Calculated properties

With r2SCAN+U+rVV10, we obtain for potassium tin vanadium chloride (KSnVCl6) (space group P312) a V-projected spin moment magnitude from a calculation with spin-orbit coupling of 1.80 Bohr magnetons and a net spin magnetic moment including spin–orbit interaction of 2.00 μB per formula unit.

With DFT-r2SCAN, we obtain for LaNpSn6 intermetallic (space group P4/mmm) a Np-projected spin moment magnitude from a calculation with spin-orbit coupling of 3.62 Bohr magnetons.

With DFT-r2SCAN, we obtain for nickel zinc antimonide (Ni6ZnSb) (space group P-6m2) a Ni-projected spin moment magnitude from a calculation with spin-orbit coupling of 0.27 Bohr magnetons.

Calculations on cesium nickel protactinium telluride (CsNiPaTe3) (space group P2_1/m) with r2SCAN+rVV10 yield a Ni-projected spin moment magnitude from a calculation with spin-orbit coupling of 0.09 Bohr magnetons, a Pa-projected spin moment magnitude from a calculation with spin-orbit coupling of 0.18 Bohr magnetons and a net spin magnetic moment including spin–orbit interaction of 0.11 μB per formula unit.

Calculations on AgBi2Cl8 (space group P-1) with r2SCAN+rVV10 yield an Ag-projected spin moment magnitude from a calculation with spin-orbit coupling of 0.36 Bohr magnetons.

Calculations on barium nickel scandium telluride (BaNiScTe3) (space group C2/m) with r2SCAN+rVV10 yield a Ni-projected spin moment magnitude from a calculation with spin-orbit coupling of 0.73 Bohr magnetons.

Calculations on Mn3VSb2(PO4)6 (space group R3) with r2SCAN+U yield a V-projected spin moment magnitude from a calculation with spin-orbit coupling of 0.83 Bohr magnetons and a net spin magnetic moment including spin–orbit interaction of 2.00 μB per formula unit.

With DFT-r2SCAN, we obtain for HfMn3Pd12 intermetallic (space group P4/mmm) a Mn-projected spin moment magnitude from a calculation with spin-orbit coupling of 4.19 Bohr magnetons.